Simulation summary

With r2SCAN+SOC, we obtain for rhombohedral Ag8 In3 Sn1 (R3m) (+3% [0001] uniaxial strain) (remark: doubtful) a density of states within about 0.4 eV of the Fermi energy of 0.336 states/eV per atom.